Within rev-vdW-DF2, an ordered monolayer of the thiol C11H24S (R-SH → RS* + ½ H2, R = undecyl) on bare Co(0001) substrate (grafting density 5.44 molecules/nm², 2 per simulation cell) (remark: not checked against measurements; uncertain by about 0.2 μB) is found to have a change in the ferromagnetic slab's spin moment on coating of -0.5 μB per molecule.
Within optB88-vdW on rev-vdW-DF2 geometries, an ordered monolayer of the thiol C2H6S (R-SH → RS* + ½ H2, R = ethyl) on bare Ni(111) substrate (grafting density 4.81 molecules/nm², 1 per simulation cell) (remark: not checked against measurements; uncertain by about 0.2 μB) is found to have a change in the ferromagnetic slab's spin moment on coating of -0.4 μB per molecule.